SrRhGe2Si [I4mm], neutral vacancy on the silicon sublattice, 45-atom cell
functional: DFT (r2SCAN)
average outward breathing displacement of the defect's nearest neighbours: 0.207 Å
largest atomic shift in the host crystal: 0.207 Å

hafnium tantalum niobium carbide Hf3Ta4NbC8 [Cm], neutral vacancy on the tantalum sublattice (site 4 of 4), 48-atom cell
functional: DFT (r2SCAN)
average outward breathing displacement of the defect's nearest neighbours: 0.045 Å
largest atomic shift in the host crystal: 0.084 Å

rubidium iron gallium fluoride RbFeGaF6 [P312], neutral vacancy on the fluorine sublattice, 27-atom cell
functional: DFT (r2SCAN)
average outward breathing displacement of the defect's nearest neighbours: -0.162 Å
largest atomic shift in the host crystal: 1.147 Å

niobium tungsten molybdenum silicide Nb2WMoSi8 [Cmm2], neutral tungsten-on-silicon antisite (next to 1 Mo, 4 Nb and 5 Si), 36-atom cell
functional: DFT (r2SCAN)
average outward breathing displacement of the defect's nearest neighbours: 0.025 Å
largest atomic shift in the host crystal: 0.062 Å